trigonal CaSrS$_2$O$_8$ [P$\bar{3}$m1, no. 164], F$_{O}$ defect (1-fold site), site fraction 1/24
functional: GGA-PBEsol
substitution energy: 1.5 eV